Computed values

Compound  Case  Theory  In-F Wiberg bond order (forming bond)
TS2 for In–O bond cleavage in InF$_2$(H$_2$O)-OIn(OH)$_2$(H$_2$O) (In$_2$O$_3$ cluster model) by aqueous HF$_2$⁻  3 further explicit waters, etchant at 1 mol/L, a path on which the metal first binds the new group; at this point: In-F forms  ωB97M-V/SMD//B3LYP-D4  0.09